Simulation summary

## diamond cubic silicon, Ir(Si) defect, charge 0, spin 1/2, about C3v symmetry, nucleus: Ir with 4 Si at 2.31 to 2.34 Å, part of the defect and with the most spin
DD-PBE0 on HSE06 geometries results
Voronoi spin population of the atom: 0.222 electrons